1. Al atom inserted into amorphous Sc2O3, averaged over the lowest-energy site in each cell: r2SCAN+rVV10 on r2SCAN geometries (remark: not checked against measurements; a learned potential made the glass; charge or spin leaves the guest in some cells; a charge between them is left out, as it didn't stay on the guest) (+3/+1) defect level above the top of the valence band 3.67 eV